An O atom (bonded to 3 In; 3.17 Å from the defect) at interstitial H (charge -1; as a hydroxyl; nearest metals In at 2.6 Å, In at 2.7 Å, In at 2.7 Å, In at 2.9 Å and In at 2.9 Å) in amorphous form of In2O3 was studied in DFT-r2SCAN (remark: not checked against measurements; a learned potential made the glass; metals trap two of the electrons, and in HSE06 such forms are almost never as stable as charge +1; includes a lasting rearrangement of the glass; without the cell's charged background, about 0.2 eV higher per unit of positive charge; with the core hole its sign may differ), where its initial-state oxygen 1s core-electron binding energy minus its mean value in the film without defects equals -0.47 eV and its defect-induced initial-state shift in the O 1s binding energy of the same atom equals -0.20 eV.
One triplet O2 molecule in amorphous Hf2Si2O5N2 (at one cell's lowest site, centred 2.35 Å from the nearest atom of the undisturbed glass, closest contact O to Hf 2.07 Å, at rest) was studied in r²SCAN+rVV10 (remark: a learned potential made the glass; the search can miss sites where the gas takes an electron or reacts; the gas is partly an ion, which semilocal DFT favours; some of the gas's spin passes to the glass), where its net Bader charge on the molecule equals -0.90 e, its fraction of the gas-phase spin moment remaining localized on the molecule equals 0.41, its bond length of the molecule equals 1.338 Å, its maximum atomic displacement of the glass equals 0.42 Å and its energy cost of deforming the glass equals 1.36 eV.
Within PBEsol on HSE06 geometries, a pair made of an Al substitutional on Zr and a Cl substitutional on O in monoclinic ZrO2 (P21/c) (charge -1, spin 1/2, on the O site with 3 Zr at a mean 2.09 Å, about C1 symmetry, nucleus: O with 4 Zr at 2.12 to 2.30 Å, 2.12 Å from the atom with the most spin) is found to have an isotropic hyperfine parameter a for ¹⁷O of 2.03 MHz, an A_dip(¹⁷O) (A∥ = A_iso + 2A_dip) of -5.49 MHz, a CQ(¹⁷O) of 0.29 MHz and a Voronoi spin population of the atom of 0.065 electrons.
Within DFT-r2SCAN, a Ga atom (neighbours O at 1.86, 1.87, 1.95, 1.95 and 1.97 Å; nearest metal In at 2.95 Å; 5.31 Å from the defect) at an O vacancy with one H 2.4 Å away (charge 0; as H on metal; the missing O was bonded to 1 In and 2 Ga; the metals nearest to the vacant site are In at 1.8 Å, In at 2.4 Å, Ga at 2.6 Å, Zn at 3.0 Å and Ga at 3.5 Å) in amorphous indium gallium zinc oxide with an atomic ratio of In:Ga:Zn = 2:1:1 (remark: not checked against measurements; a learned potential made the glass; this method's Ga and In couplings were 30 to 70% too small in two measured radicals; the isotropic part lacks core polarization; this form is never the stable one in HSE06) is found to have an isotropic hyperfine coupling a_iso of gallium-69 of 28.3 MHz, a smallest-magnitude ⁶⁹Ga A-tensor principal value of 26.8 MHz, a ⁶⁹Ga hyperfine tensor eigenvalue of second-largest magnitude of 27.1 MHz and a principal ⁶⁹Ga HFCC (largest in magnitude) of 30.9 MHz.
Within rev-vdW-DF2, the elementary step AlHCl2* + * → AlHCl* + Cl* on NiAl(100) with Al termination (remark: this method puts whole depositions too far uphill) is found to have a reaction energy relative to isolated adsorbed species, without coadsorbate interactions of -0.26 eV.
Within DFT-r2SCAN, V at the symmetric [1-100] tilt grain boundary with (11-21) boundary plane in hcp Ru (one solute atom per 0.84 nm²) (remark: not checked against measurements; the host has moments that may be an artifact) is found to have a solute segregation energy at the fracture surface, lowest-energy site of both surfaces, relative to a substitutional site in bulk Ru (negative means attraction to the surface) of -0.36 eV.
A pair made of a C substitutional on O and a Sc substitutional on Hf in o-HfO2 (Pca21) (charge +2, at a 3-fold site of O, C1 symmetry, atom: the defect's C, with 2 O, 1 Sc and 1 Hf as neighbours) was studied in DFT-r2SCAN, where its largest eigenvalue of the on-site force-constant matrix (all other atoms held fixed) equals 37.4 eV/Å², its self-force constant along the middle principal axis with the rest of the lattice frozen equals 23.0 eV/Å² and its on-site force constant along the softest direction (all other atoms fixed) equals 12.9 eV/Å².
Bi_2 on ML 1T-SnS2 (unreacted with the surface) was studied in r²SCAN+rVV10 (remark: this method missed its lab check), where its heaped or upright minus flat-lying energy difference equals 0.11 eV.
Within r²SCAN + defect scattering theory, a pair made of the N interstitial and the Al vacancy in ReAl6 (Cmcm) (vacancy on the 8g Al site, in a hole beside the vacant site) (remark: not checked against measurements; only the initial slope, as a whole at.% may add far less; may not be converged with the cell's size) is found to have a Tr(Δρ0)/(3c) (c → 0) of 90.7 μΩ cm per at.%, an a-axis residual resistivity per atomic percent in the dilute limit of 140 μΩ cm per at.%, a Δρ0,b/c in the dilute limit of 72.0 μΩ cm per at.% and a c-axis residual resistivity per atomic percent in the dilute limit of 60.3 μΩ cm per at.%.
Within PBEsol on rescaled r²SCAN geometries, a free-standing 1.16 nm thick (111) film of TiAl (P4/mmm) (indices of the four-atom cell, 5 atomic layers, 300 K, current along [1-10]) (remark: not checked against measurements) is found to have a ballistic Landauer conductance per width of 9.14 G₀/nm, a ballistic Landauer conductance per cross-sectional area G/A of 0.616 ×10¹⁵ S/m², a bulk-normalized ballistic conductance per area of 0.695, a relative conductivity σ/σ_bulk (constant-τ approximation, same τ for both) of 0.445 and a percentage of ballistic conductance carried by majority-spin electrons of 48 %.
Within harmonic transition-state theory on rev-vdW-DF2, the reaction TaH3(cyclo[CCHCHCHCH])(Cp)* → TaH3(Cp)* + cyclo[CCHCHCHCH]* on N-terminated ε-TaN(10-11) (remark: this method missed its lab check on barriers; the saddle has no imaginary mode on a rigid slab; the barrier may be too low, as DFT didn't follow the whole path) is found to have a lg(k_rev/s⁻¹) at 300 °C, site-normalised, unit coverages of 0.2.
Within PBEsol on HSE06 geometries, F on O's site next to F on O's site in θ-Al2O3 (C2/m) (charge +1, spin 1/2, on the O site with 3 Al at a mean 1.83 Å and the O site with 3 Al at a mean 1.79 Å, about C1 symmetry, nucleus: Al with 3 O at 1.75 to 1.80 Å and 1 F at 1.98 Å, 2.71 Å from the atom with the most spin) (remark: this charge is never the stable one) is found to have a ²⁷Al CQ of 17.0 MHz and a Voronoi spin population of the atom of 0.219 electrons.